First-principles data

r²SCAN run on Mn3 Ti1 V1 Zr1(10-11) surface in P-3m1 finished: E_surf = 2.14 J m-2
r²SCAN run on C1 Th1(0 2 1) surface in Cmcm finished: E_surf = 1.23 J m-2
r²SCAN run on Al2 Ga1 O12 V3(1 0 0) surface in I-4 finished: E_surf = 0.77 J m-2
r²SCAN run on Li1 O12 P3 Ti2(11-26) surface in R-3c (remark: perhaps lowered by a distortion) finished: E_surf = 0.85 J m-2